First-principles data

According to PET-MAD-S 1.6 (machine-learned potential), tin germanide (SnGe2) [Imma, #74] has a volume of 26.9 Å³/atom.

At the DFT-r2SCAN level, scandium tantalum niobium oxide (Sc2TaNbO8) [Immm, #71] shows a volume of 11.9 Å³/atom.